Simulation summary

CaMnOSe (Pca21) by r²SCAN → effective mass of electrons 0.43 m_e
tetragonal LaRhPdIn2 (P4/nmm) by r²SCAN → spectral reflectance R(λ) at 450 nm 47 %, spectral reflectance R(λ) at 550 nm 55 %, spectral reflectance R(λ) at 633 nm 56 %, spectral reflectance R(λ) at 650 nm 57 %
Sc2PdAu (P4/mmm) by r²SCAN → average QTAIM charge of Sc 1.63 e, average QTAIM charge of Pd -1.62 e, average QTAIM charge of Au -1.64 e
monoclinic MnF5 (P2_1) by r²SCAN+U+rVV10 → C11 48.8 GPa, C12 3.3 GPa, C13 6.2 GPa, C22 23.1 GPa, C23 9.6 GPa, C33 33.7 GPa
MnAuInTe3 (Cmcm) by r²SCAN+rVV10 → average Bader volume per Mn atom 13.3 Å³, average Bader volume per Au atom 25.1 Å³, average Bader volume per In atom 21.2 Å³, average Bader volume per Te atom 32.9 Å³
triclinic Na2MnU2(C2O4)6·4H2O (P-1) by r²SCAN+U → sodium electric field gradient (Vzz) 1.05 ×10²¹ V/m², Na quadrupolar asymmetry parameter ηQ 0.63, absolute value of the nuclear quadrupole coupling constant of sodium 2.64 MHz, highest Na NQR frequency 1.40 MHz, manganese electric field gradient (Vzz) -1.82 ×10²¹ V/m², Mn quadrupolar asymmetry parameter ηQ 0.71
tetragonal BaCaLa2Rh (P4/mmm) by r²SCAN → enthalpy of formation -0.3 eV per atom
hexagonal Y3RhIr2In3 (P-62m) by r²SCAN → reflection dip wavelength λ_dip 570 nm, reflectance at the dip minimum 45 %
hexagonal InTaSe2 (P-6m2) by r²SCAN → unscreened plasma energy of the conduction electrons 3.61 eV, minimum unscreened ħω_p over polarizations 2.90 eV, lowest plasmon excitation energy 18.75 eV, solar absorptance of an opaque sample 53 %, visible light transmittance of a 10 nm film 52 %, hyperbolic bandwidth 0.23 eV
monoclinic Ba6Pt3Bi (P2_1/m) by r²SCAN → volume 39 Å³/atom
RbTl4Cl5 (Immm) by r²SCAN+rVV10 → electron DOS mass mde 1.1 m_e, conduction band effective density of states Nc at 300 K 2.9e+19 cm⁻³, E_CB2 − E_CB1 0.19 eV, valence-band hole effective mass 0.82 m_e, density of states effective mass of holes 1.8 m_e, NV (300 K) 5.9e+19 cm⁻³
cubic NbNi4Ru (F-43m) by r²SCAN with spin–orbit coupling → orbital moment μL of Ni for spins parallel to the a axis 0.022 Bohr magnetons, orbital moment μL of Ru for spins parallel to the a axis 0.024 Bohr magnetons
tetragonal Ca2NiO4 (I4/mmm) by r²SCAN+U → B0 135 GPa
tetragonal VW3Cr2 (P4/mmm) by r²SCAN → ρλ along the worst axis 9.41 ×10⁻¹⁶ Ω m²
Rb3LaU2Te6 (C2/m) by r²SCAN+rVV10 → enthalpy of formation -1.4 eV per atom
rhombohedral Sc2MgRh4Zn (R-3m) by r²SCAN → shortest Sc–Rh bond length 2.64 angstrom, shortest Rh–Zn bond length 2.67 angstrom, shortest Mg–Rh bond length 2.71 angstrom